DFT results

1. transition state for boron diffusion into stepped ruthenium(10-15), between the most favorable on-surface site and the most favorable site in the first 2.15 Å below the surface, 1.0 B atoms/nm²: rev-vdW-DF2 (remark: the highest saddle may be that of a move along the surface; the saddle leads to a state with a displaced host atom) signed vertical distance of B above the clean slab's top atoms -0.51 angstrom, closest boron–ruthenium contact distance 2.02 angstrom, AIM atomic charge q_B 0.02 e
2. the transition state for diffusion of B into the ferromagnetic Ni(100) surface, 1.8 B atoms/nm², between its most stable site on the surface and that up to 2.15 Å deep: rev-vdW-DF2 signed vertical distance of B above the clean slab's top atoms -0.23 angstrom, closest boron–nickel contact distance 1.84 angstrom, AIM atomic charge q_B 0.06 e, change in slab magnetic moment Δμ -2.0 μB